Calculated properties

[HISS] α-quartz O2Si, V_O, net magnetization 1 μB (q = +1), 0 μB (q = 0), metastable geometry for q = 0 (remark: one charge is never the lowest (negative U); such values missed their lab check): Franck–Condon energy E_FC in final charge state +1, from the ground-state geometry of initial charge state 0 = 1.62 eV, Huang–Rhys factor S for relaxation in charge state +1 from the geometry of charge state 0 = 33, accepting-mode phonon energy ħΩ for charge state +1, along the +1/0 configuration coordinate = 43 meV, Franck–Condon energy E_FC in final charge state 0, from the ground-state geometry of initial charge state +1 = 1.61 eV, Huang–Rhys factor S for relaxation in charge state 0 from the geometry of charge state +1 = 31, accepting-mode phonon energy ħΩ for charge state 0, along the +1/0 configuration coordinate = 44 meV
[HISS] m-HfO2, Cu_Hf, net magnetization 2 μB (q = -1), 1 μB (q = -2), metastable geometry for q = -2 (remark: the spin is unsure; such values missed their lab check): Franck–Condon energy E_FC in final charge state -1, from the ground-state geometry of initial charge state -2 = 1.02 eV, Huang–Rhys factor S for relaxation in charge state -1 from the geometry of charge state -2 = 23, accepting-mode phonon energy ħΩ for charge state -1, along the -1/-2 configuration coordinate = 38 meV, Franck–Condon energy E_FC in final charge state -2, from the ground-state geometry of initial charge state -1 = 1.08 eV, Huang–Rhys factor S for relaxation in charge state -2 from the geometry of charge state -1 = 25, accepting-mode phonon energy ħΩ for charge state -2, along the -1/-2 configuration coordinate = 37 meV